rock-salt InAs (Fm-3m), on the lattice of InP | DFT (r2SCAN) | density of states N(E) averaged over approximately EF ± 0.2 eV: 0.471 states/eV per atom | ⟨vF⟩: 8.482 10⁵ m/s | isotropically averaged Drude plasma energy: 7.069 eV | directionally averaged resistivity–mean free path product: 9.665 10⁻¹⁶ Ω m²
YCuTe2O8 (P-1) | DFT (r2SCAN) | formation enthalpy: -1.5 eV atom⁻¹
Y2Ta2GeSi (P4mm) | DFT (r2SCAN) | bulk resistivity at room temperature: 85 micro-ohm cm
Ca3Al2As4 (C2/c) | hybrid DFT (HSE06) (remark: without LO-TO splitting) | highest-frequency Γ mode without LO–TO splitting: 371 cm^-1
Bi2InTe4Cl (C2/m) | DFT (r2SCAN) | Voigt–Reuss–Hill shear modulus: 12.12 GPa | Young's modulus (Voigt–Reuss–Hill average): 31.08 GPa | frequency of the highest optical mode at Γ in the computed cell: 172.6 cm^-1 | Hill-averaged Poisson ratio: 0.282 | vL (polycrystal): 2.465 km/s | transverse sound velocity vt of the polycrystalline aggregate: 1.358 km/s
Sr3CaZn2 (P4/mmm) | DFT (r2SCAN) | density of states N(E) averaged over approximately EF ± 0.2 eV: 0.827 states/eV per atom | isotropically averaged Drude plasma energy: 3.416 eV | in-plane Drude plasma frequency: 3.649 eV | c-axis unscreened plasma energy: 2.894 eV | directionally averaged resistivity–mean free path product: 19.67 10⁻¹⁶ Ω m² | basal-plane ρλ: 17.33 10⁻¹⁶ Ω m²
AgCuIn2Te4 (I-4) | DFT (PBEsol) | wavenumber of the lowest-lying optical phonon at the Brillouin zone centre (negative if imaginary): 39.47 cm^-1 | average κL at 300 K: 4.127 W/m-K | κph(300 K) perpendicular to the c axis: 4.134 W/m-K | κph ∥ c at 300 K: 4.113 W/m-K | directionally averaged lattice thermal conductivity at 300 K without isotope scattering: 4.153 W/m-K
ordered K0.5Cs0.5MgAs (P4mm) | r2SCAN+D3(BJ) (remark: doubtful: it includes the strain energy of another functional's geometry) | formation enthalpy: -0.8 eV atom⁻¹
ordered Al0.5InGa0.5SSe2 (P1) | DFT (PBEsol) (remark: doubtful) | relative permittivity εr (electronic contribution, averaged over directions): 7.155 | isotropically averaged refractive index n(λ → ∞): 2.675
SnPbTe2 (R-3m) | DFT (r2SCAN) | formation enthalpy: -0.4 eV atom⁻¹
ordered In0.5Al0.5Cl3 (C2), +1% biaxial strain in the (001) plane, other dimensions held | PET-MAD-S 1.6+D3(BJ) (machine-learned potential) | wavenumber of the lowest-lying optical phonon at the Brillouin zone centre (negative if imaginary): 82.89 cm^-1
Ga2S2Te (I41md) | r2SCAN0 | average volume per atom: 26 Å3/atom
ordered Ba0.25Ca0.75S (P4/mmm) | DFT (r2SCAN) | electron band mass: 0.45 m_0
LiAlTe2 (P-3m1) | DFT (LDA) | formation enthalpy: -0.7 eV atom⁻¹
Ta2MnFeRu4 (I4/mmm) | HSE12s | incompressibility: 251 GPa
HfZr2N (C2), +1% uniaxial strain along [100], other dimensions held | MACE-MPA-0 (machine-learned potential) | strain energy per atom: 1.254 meV/atom | σ (uniaxial, tension positive): 2.216 GPa
Ba2HfSe4 (I4/mmm) | hybrid DFT (HSE06) | wavenumber of the lowest-lying optical phonon at the Brillouin zone centre (negative if imaginary): 24.11 cm^-1
Fe5Ni (P4/mmm), -3% uniaxial strain along [001] | DFT (r2SCAN) (remark: not the ground state) | wavenumber of the lowest-lying optical phonon at the Brillouin zone centre (negative if imaginary): 70.91 cm^-1
TiPt5P (P4/mmm), +0.75% shear strain between [110] and [001] | MACE-MPA-0 (machine-learned potential) (remark: without LO-TO splitting) | highest-frequency Γ mode without LO–TO splitting: 314 cm^-1
BaPdO3 (P63mc) | DFT (r2SCAN) | relative permittivity εr (electronic contribution, averaged over directions): 5.291 | isotropically averaged refractive index n(λ → ∞): 2.300
AuPd4 (I4/mmm) | MS-B86bl | average volume per atom: 15 Å3/atom
Zr3CuAu5Al3 (Imm2) | DFT (PBEsol) | wavenumber of the lowest-lying optical phonon at the Brillouin zone centre (negative if imaginary): 12.88 cm^-1
AgZnSH (R-3m) | hybrid DFT (HSE06) | calculated energy band gap: 2.7 eV
Sr2Zn2In2Cd3Ga (C2) | DFT (r2SCAN) | calculated density: 6.403 g/cm^3 | average nearest-neighbor distance: 2.817 angstrom | cell parameter a: 6.446 angstrom | b lattice parameter: 11.76 angstrom | length of lattice vector c: 6.447 angstrom | ∠(a, c) of the conventional cell: 90.18 degrees
A-type La2O3, +1.5% uniaxial strain along [1-100], other dimensions held | r2SCAN+SOC | calculated direct gap Eg,dir: 4.337 eV; vs experiment: La2O3 (C-form, Ia-3): optical gap = 5.6 eV (film, onset of strong absorption, UV absorption edge)
Y4Pd3PtBi4 (P-43m) | DFT (r2SCAN) | calculated energy band gap: 0.0 eV
ordered CdS0.25Se0.25Te0.5 (P3m1) | Stillinger-Weber (force field) | wavenumber of the lowest-lying optical phonon at the Brillouin zone centre (negative if imaginary): 41.74 cm^-1
MgTaCo2 (P4/mmm) | r2SCAN+rVV10 | net magnetic moment μ: 0.3 μ_B/atom
ScSeF (P63/mmc) | DFT (LDA) | average volume per atom: 15 Å3/atom
SrPtSb-type BaPtAs | DFT (PBEsol) | average volume per atom: 25 Å3/atom
ordered ZrRhAs0.25P0.75 (P-43m) | TASK | directionally averaged hole effective mass (harmonic mean): 0.310 m_0
CoIr3Sb4Te4 (R3) | PET-OMat-S (machine-learned potential) | wavenumber of the lowest-lying optical phonon at the Brillouin zone centre (negative if imaginary): 88.81 cm^-1